Simulation summary

ZrSSe (No. 156) / r²SCAN+D3(BJ) / directionally averaged hole effective mass (harmonic mean): 0.398 m_0 / Voigt–Reuss–Hill shear modulus: 24.71 GPa / Young's modulus (Voigt–Reuss–Hill average): 60.40 GPa / elastic modulus C$_{11}$: 129.7 GPa / elastic modulus C$_{12}$: 26.61 GPa
alpha-silicon nitride / DFT-r2SCAN / directionally averaged hole effective mass (harmonic mean): 1.404 m_0
indium silver selenide (InAg$_7$Se$_4$) (No. 12) / DFT (LDA) / frequency of the lowest Γ-point optical mode (negative values denote imaginary frequencies): -41.65 cm⁻¹
B$_2$NP (No. 160) / optB88-vdW / elastic modulus C$_{13}$: 65.93 GPa / elastic modulus C$_{33}$: 591.4 GPa / elastic modulus C$_{44}$: 182.6 GPa